DFT results

[r2SCAN] CuMg₇Hg₂₃BS₃₂ (space group No. 8), elements: B and Cu: energy cost of the most favourable interchange of one boron atom and one copper atom = -0.08 eV